K5AuPAs [P63mc], neutral Au-on-P antisite, 32-atom cell, from the pure elements by SevenNet-l3i5 (machine-learned potential) => ΔEf 0.7 eV
InGa2AlO6 [Cm], neutral O vacancy (next to 1 Ga and 2 In), 30-atom cell, from the pure elements by DFT-PBEsol => ΔEf 1.9 eV
Al₃P₂As [C222], neutral arsenic-on-aluminum antisite (next to 2 As and 2 P), 24-atom cell, from the pure elements by PBE+D3 (remark: doubtful: it includes the strain energy of another functional's geometry) => ΔEf 2.5 eV
Al8BC5 [R-3m], neutral C-on-Al antisite (site 3 of 4), 42-atom cell, from the pure elements by PET-OMAD-S (machine-learned potential) => ΔEf 3.0 eV
CdNiO₂ [R3̄m], neutral cadmium-on-nickel antisite, 28-atom cell, from the pure elements by DFT-PBE (remark: doubtful: it includes the strain energy of another functional's geometry) => ΔEf -0.4 eV
ZnCr₂O₄ [I4₁/amd], neutral zinc vacancy, 28-atom cell, from the pure elements by DFT-PBE => ΔEf 2.6 eV
TiW [Cmmm], neutral titanium vacancy, 32-atom cell, W-rich by DFT-PBE => ΔEf 2.4 eV
ordered In₀.₃₇₅Al₀.₆₂₅P [Cm], neutral indium-on-phosphorus antisite (site 6 of 8), 32-atom cell, from the pure elements by PET-OMat-S (machine-learned potential) => ΔEf 3.4 eV
HfSiO₄ [Cmmm], neutral silicon vacancy, 24-atom cell, from the pure elements by DFT (r2SCAN) (remark: doubtful: it includes the strain energy of another functional's geometry) => ΔEf 12.5 eV
pyrochlore Cd₂Sb₂O₇, neutral oxygen vacancy (4-fold site), 44-atom cell, from the pure elements by DFT (r2SCAN) (remark: doubtful: it includes the strain energy of another functional's geometry) => ΔEf 4.1 eV
In₂GaAlO₆ [R3], neutral gallium vacancy, 40-atom cell, from the pure elements by DFT-PBEsol => ΔEf 9.2 eV
InGaPSb [R3m], neutral gallium vacancy, 28-atom cell, from the pure elements by DFT (LDA) (remark: doubtful: it includes the strain energy of another functional's geometry) => ΔEf 0.9 eV
ordered Sn₀.₅Ge₀.₅ [P6₃mc], neutral germanium-on-tin antisite, 36-atom cell, Ge-rich by SevenNet-l3i5 (machine-learned potential) => ΔEf 0.1 eV
ordered Ge₀.₃₇₅Si₀.₆₂₅ [P3m1], neutral germanium vacancy (site 1 of 3), 32-atom cell, Si-rich by DFT-PBE => ΔEf 2.4 eV
AlCu [P-6m2], neutral Al vacancy, 36-atom cell, Cu-rich by DFT-PBE => ΔEf 0.2 eV
ordered AlAs₀.₂₅Sb₀.₇₅ [I4̄2m], neutral antimony-on-aluminum antisite, 32-atom cell, from the pure elements by DFT-PBEsol => ΔEf 1.8 eV